Calculated properties

[DD-r2SCAN] aluminium nitride, Au replacing Al, total spin moment of 2 μB in the +2 charge state and 3 μB in the +1 charge state (remark: such barriers missed their lab check, and real ones can be far lower): classical barrier for hole capture at charge state +1 (configuration-coordinate diagram) = 0.03 eV, Marcus barrier for valence-band hole capture by the +1 charge state = 0.05 eV
[a mean-field microkinetic model on RPBE//rev-vdW-DF2 (worse than guessing on published processes)] Ir deposition on an Ir(100) substrate by thermal ALD with sequential exposures to Ir(C5H7O2)(CO)₂ and N₂H₄, doses: 10 Pa for 2 s then 100 Pa for 10 s, with 5 s purges, acac: acetylacetonate (remark: this model missed its lab check; the model has no sink for the precursor's carbon, so any that stays limits growth; no growth of Ir, with solid C favoured; that may be false, as this functional puts deposition too far uphill): net GPC (Ir, 100 °C) = 0.00 atoms/nm², net GPC (Ir, 200 °C) = 0.00 atoms/nm², net GPC (Ir, 300 °C) = 0.13 atoms/nm²
[DFT-r2SCAN] gallium monoarsenide, vacancy–Se complex (V(Ga)–Se(As)), charge -2, atom: As with 3 Ga at 2.42 to 2.43 Å, 2.2 Å from the defect: net Bader charge on As in the ground state = -0.51 e, As Bader charge variation ΔQ with respect to the perfect lattice = 0.16 e
[DFT-HSE06] β-trisilicon tetranitride, C–Al complex (C(Si)–Al(Si)), μ_tot(q = 0) = 1 μB, μ_tot(q = -1) = 0 μB, q = 0 in a metastable atomic configuration (remark: such energies were too low in their lab check): vertical transition energy for radiative electron capture, initial charge state 0 = 4.00 eV, vertical absorption energy for exciting a valence band electron to the defect at charge 0 = 1.77 eV
[r2SCAN molecular dynamics] amorphous HfO₂ initially with 6.7 OH per nm², after 1.7 per nm² of the OH were replaced with Cl, recoil ejection of Cl from the surface, Cl sitting 2.32 Å below the top atom, 2-fold coordinated to substrate Hf, kicked straight out along the normal, lateral cell area 1.19 nm², 0 K (remark: not checked against measurements; it probably comes clear as an ion, and the cost of making it neutral is counted; a learned potential made the glass): minimum recoil kinetic energy needed to escape the surface = 6.75 eV, threshold recoil energy normalized to the frozen-atom removal energy = 1.17
[LC-ωPBE-D3(BJ)/SMD//B3LYP-D4] reaction of the OH⁻ anion with Si(OSiH₃)(OH)₂–OSiH₃ (model compound for SiO₂) that cleaves the Si–O linkage in water, 1 explicit waters beyond the reactants, c(etchant) = 1 mol/L, associative (remark: this method missed its lab check; with so few waters the barrier may be far off): ΔG‡ at 25 °C (maximum rise in G from the reactants or any prior minimum) = 54.1 kJ/mol, per-bond log10 TST rate (rate in s⁻¹) for 1 M etchant at T = 25 °C = 3.3
[r2SCAN-D4/SMD//B3LYP-D4] aqueous reaction HOCl + H16Si10 (SMILES [SiH2]1[SiH]2[SiH2][SiH]3[SiH2][SiH]1[SiH2][SiH]([SiH2]2)[SiH2]3) → HCl + H16OSi10 (SMILES O[Si]12[SiH2][SiH]3[SiH2][SiH]([SiH2][SiH]([SiH2]3)[SiH2]1)[SiH2]2), solutes in molecular (undissociated) form, 1 M in pure water, implicit solvation only (remark: checked against only a few measurements): reaction free energy at 25 °C = -310.0 kJ/mol
[ωB97M-V/SMD//B3LYP-D4] H₃PO₄-aided aqueous hydrolysis of Si-O in Si(C₆H₅)(OH)₂-OSiH₃, a cluster model of a low-κ film or a silane monolayer, 3 additional explicit water molecules, 1 M etchant, associative mechanism (remark: this method missed its lab check): electronic complexation energy (reactant complex minus separated reactants) = -52.6 kJ/mol, electronic energy of TS1 (Si–O bond formation) relative to the isolated reactants = 5.2 kJ/mol, relative electronic energy of the first intermediate (adduct, separated reactants = 0) = -7.8 kJ/mol, relative electronic energy of TS2 (2 H transfers, separated reactants as zero) = 16.3 kJ/mol, electronic energy of the second reaction intermediate (adduct) measured from the reactants at infinite separation = 10.0 kJ/mol, electronic energy of transition state 3, where the silicon–oxygen bond breaks and hydrogen is transferred, relative to infinitely separated reactants = 17.0 kJ/mol
[r2SCAN+rVV10] H-free amorphous silicon oxycarbide with 9 at.% C (Si₄₂C₁₀O₆₄ model), reaction Si-C + HBr → Si-Br + H-C of one molecule with one Si-C bond, at one 1.97 Å bond picked for a low product, with the attacked Si bonded to 3 O and 1 C, and the leaving C to 4 Si at angles of 100°, 110° and 111° to the bond, with the molecule beside it, before it reacts (remark: the glass is a bond-switching model): d(Si–C) between the attacked and leaving atoms = 1.97 Å, interatomic distance from the attacked Si center to the Br of the reacting molecule = 5.15 Å, distance d(Br–H) between the molecule's Br and the H being transferred = 1.43 Å, internuclear distance r from the migrating H to the leaving-group C = 5.30 Å
[r2SCAN on r2SCAN+rVV10 geometries] Ge(100)-(2×1), with one OH and one H on each dimer, and every OH on the same side of the row, F atom (bonded to Ge of the surface; accepting an H bond from O) of reacted XeF2 (split into Xe (with no bond to the surface) and 2 × F (on Ge)), coverage 0.78 per nm² (remark: other products may be lower): net Bader charge of the fluorine atom in the ground state = -0.78 e, final-state Bader charge of F, including the core-hole charge = -0.04 e, number of electrons gained by the adsorbate on core-hole formation from Bader analysis, which overestimates the charge transfer = 0.25
[HSE06 on r2SCAN geometries] amorphous 10:1:1 indium-gallium-zinc oxide, In atom (bonded to 5 O at 2.01 to 2.31 Å), defect-free quenched configuration #5 (remark: such values missed their lab check, which had only other elements; a learned potential made the glass): QCC C_Q for In-115 = -342 MHz
[harmonic transition-state theory on rev-vdW-DF2] reaction Rh(CH₂CHCH₂)(CO)* → Rh(CO)* + CH₂CHCH₂* on Al/Rh-terminated RhAl(110) precovered with 4.9 AlCl per nm², slab area 1.01 × 10⁻¹⁴ cm² per cell (remark: this method missed its lab check on clean surfaces' barriers): log10 of the reverse rate constant in s⁻¹ at 300 °C, per site at unit coverages = 4.4
[r2SCAN with a full core hole] In-Zn-O in the amorphous phase (In:Zn at. ratio 1:5), O atom (neighbours Zn at 1.93 Å (which has 4 O), Zn at 1.94 Å (4 O), Zn at 2.01 Å (5 O), Zn at 2.18 Å (5 O)), defect-free, melt-quenched sample 2, broadened by 1 eV, energy scale aligned to the experimental peak of ZnO (remark: such values missed their lab check; a learned potential made the glass): O K-edge absorption onset at a cross section of 0.25 Mb = 531.94 eV, O K-edge XAS centroid (528–548 eV) = 538.48 eV, O K-edge XAS peak position (1st of 3 peaks) = 534.0 eV, energy of the 2nd of 3 peaks in the O K-edge XANES = 536.2 eV, energy of the 3rd of 3 absorption maxima at the oxygen K edge = 543.4 eV
[rev-vdW-DF2] uncoated θ-TaN(0001) whose outermost layer is Ta, ordered monolayer of the carboxylic acid C5H10O2 (R-COOH → RCOO* + ½ H2, R = butyl), 2-molecule cell, 3.84 molecules/nm² (remark: a carboxylate has bent over, and binds through its carbon too): number of gauche defects in the chains = 0 per cell, avg. no. of bonds to substrate = 9 per molecule, average distance from the adsorbate's O to the surface Ta atoms it is bonded to = 2.26 Å, average distance from the adsorbate's C to the surface Ta atoms it is bonded to = 2.48 Å
[DFT-r2SCAN] Ga-Zn-O in the amorphous phase (Ga:Zn at. ratio 2:1), O atom (bonded to 2 Ga and 1 Zn; 3.91 Å from the defect) at interstitial H (charge -1; as a hydroxyl; nearest metals Ga at 2.4 Å, Zn at 2.5 Å, Zn at 2.6 Å, Zn at 2.6 Å and Ga at 2.7 Å) (remark: not checked against measurements; a learned potential made the glass; metals trap two of the electrons; includes a lasting rearrangement of the glass; without the cell's charged background, about 0.2 eV higher per unit of positive charge; with the core hole its sign may differ): ΔEB(O 1s, initial state) with respect to the pristine-film O average = 0.43 eV, O 1s binding energy shift in the initial-state approximation, relative to the same atom without the defect = 0.22 eV
[r2SCAN+rVV10] Ba/Ta co-substituted Hf₀.₅Zr₀.₅O₂ (monoclinic, P21/c) with cation fractions of 6.25% and 12.5%, respectively, zero pressure, one Hf₁₃Zr₁₃Ta₄Ba₂O₆₄ SQS (remark: the monoclinic phase is strongly distorted): Q_Bader(O), mean = -1.33 e
[r2SCAN+rVV10] a 6-atom Pd cluster on monolayer 1T-HfS2, lowest form found, unreacted with the surface (remark: this method missed its lab check; a larger cell may hold a lower, longer shape; this method wrongly makes the bulk metal magnetic): E/atom above the bulk metal = 1.04 eV
[rev-vdW-DF2] a layer of atomic O on the Al-terminated RuAl(100) surface, 9.8 O atoms/nm² (remark: this method missed its lab check on pure metals; the layer reconstructs the surface, and other reconstructions may be lower): reaction energy per O atom for H₂O(g) → O* + H₂(g), negative if exothermic = -1.13 eV
[r2SCAN+rVV10] a-SiO₂ (4.1 OH/nm²), band of the symmetric C-H stretch of CH3 bonded to C (one mode per cell) at the reacting site after the step O-H* + O-Si(nPr)Cl2* → (O)2Si(nPr)Cl* + HCl (earlier: Si(nPr)Cl3 binds at O-H and loses Cl as HCl), computational cell 1.5 nm² in area (remark: not checked against measurements; one small patch, and a learned potential made the glass; the product may have lower forms): integrated IR absorption intensity per cell, polarised along the surface normal = 8.4 km/mol
[PBEsol on HSE06 geometries] theta-Al2O3 (space group C2/m), Ga on Al's site next to Mg on Al's site, charge +1, spin 1, on the Al site with 4 O at a mean 1.77 Å and the Al site with 6 O at a mean 1.93 Å, about C1 symmetry, nucleus: O with 3 Al at 1.77 to 1.87 Å, 5.03 Å from the atom with the most spin: isotropic ¹⁷O hyperfine constant A_iso = -3.67 MHz, ¹⁷O anisotropic HFCC A_aniso (A∥ = A_iso + 2A_aniso) = -6.04 MHz, ¹⁷O nuclear quadrupole coupling e²Qq/h = 2.93 MHz, local spin population from Voronoi analysis = 0.076 electrons
[r2SCAN+rVV10] CoSi₂(111) (bare, Si-Co-Si termination), surface Co atom (bonded to 7 Si, and to Hf of the adsorbate; 0.6 Å below the adsorbate-free surface's top heavy atom; one of 3 alike) beside intact adsorbed HfCp(NMe2)3, adsorbed at an areal density of 0.91/nm² (remark: partly dissociated, with a bond stretched by over 18%): distance from Co to its nearest bonded Si neighbour = 2.26 Å, maximum bond distance r_max(Co–Si) = 2.33 Å, surface–adsorbate Co–Hf bond length = 3.22 Å
[r2SCAN-D4//ωB97X-D3(BJ)] reactant complex (RC) of the protolysis W(NH₂)F₅(g) + NH₃(g) → W(NH₂)₂F₄(g) + HF(g), spin singlet (remark: not checked against measurements): enthalpy at 298 K with respect to the infinitely separated reactants = -61.5 kJ/mol
[RPBE] tantalum segregated at the Mo(110)∥Si-terminated 3C-SiC(111) coincidence interface, solute coverage 1 atom per 0.84 nm², 6:5 coincidence cell, 19.5° rotation, SiC strained 2.3% and 0.2% (remark: the same calculation in r2SCAN missed its lab check; an idealized interface, with no sites tried inside the SiC; includes a transfer of charge that parted faces wouldn't have): Rice-Wang embrittlement energy per solute atom, signed negative for embrittlers and positive for cohesion enhancers, solute ending up on the SiC fracture surface = 1.79 eV
[harmonic transition-state theory on r2SCAN+rVV10//rev-vdW-DF2] the reaction AlH(EtCp)* → Al(EtCp)* + H* on Al/Ir-terminated IrAl(110) (remark: the same calculation in rev-vdW-DF2 missed its lab check on barriers; an adsorbate's ring lies on the surface, and has nearly left its metal; DFT didn't follow the whole path): log10 k_fwd (s⁻¹) at 200 °C = 5.8, log10 k_fwd (s⁻¹) at 300 °C = 7.0, log10 k_fwd (s⁻¹) at 400 °C = 7.9